Q: What does RPBE on r2SCAN geometries give for one impact of a neutral 50 eV Ar atom on β-Si3N4(0001) with 6.0 NH2 and 6.0 NH per nm², after 6.0 exchanges per nm² of NH2 for Cl (incident along the normal, on a line that passes 0.08 Å from H 0.7 Å above the top and 0.49 Å from N 0.1 Å below the top, slab at 0 K) (remark: not checked against measurements; a longer run might end differently; one trajectory, not a mean)?
A: The ΔE from the pre-impact slab and free projectile to the relaxed slab and everything that left it, at rest is 9.32 eV.

Task: estimate the RPBE on r2SCAN geometries result for one impact of a neutral 35 eV Ar atom on a-SiO<sub>2</sub> surface model carrying 1.4 free OH per square nanometre (normal incidence, impact line 0.34 Å from an O atom 0.6 Å below the top and 1.46 Å from a Si atom 1.2 Å below the top, slab at 0 K) (remark: not checked against measurements; one trajectory, not a mean; a learned potential made the glass).
Answer: irreversible energy change: relaxed slab with the Ar and all ejecta at rest, over the untouched slab and the free projectile 3.12 eV

Task: estimate the r2SCAN+rVV10 on r2SCAN geometries result for one impact of a neutral 50 eV Ar atom on H-terminated Si(111) with 5.2 H per nm² replaced by Cl (normal incidence, impact parameter 1.16 Å to Cl (2.0 Å above the top) and 1.16 Å to Si (0.1 Å below the top), slab at 0 K) (remark: not checked against measurements; a longer run might end differently; the slab is thin for this impact; one trajectory, not a mean).
Answer: ΔE from the pre-impact slab and free projectile to the relaxed slab and everything that left it, at rest 12.44 eV

Q: What does r2SCAN give for one impact of a neutral 50 eV Kr atom on clean monoclinic HfO<sub>2</sub>(-111) surface (normal incidence, impact line 0.80 Å from an O atom 1.2 Å below the top and 1.59 Å from a Hf atom 1.2 Å below the top, slab at 0 K) (remark: not checked against measurements; one trajectory, not a mean)?
A: The ΔE from the pre-impact slab and free projectile to the relaxed slab and everything that left it, at rest is 6.09 eV.